Simulation summary

CO on the 2×1 reconstructed Ge(100) surface terminated by one H per dimer atom, non-dissociative adsorption, θ = 0.78 nm⁻² by r2SCAN+rVV10 → shortest nonbonded C···Ge distance between adsorbate C and surface Ge 3.56 Å, largest C-O bond length change, adsorbed minus free molecule 0.001 Å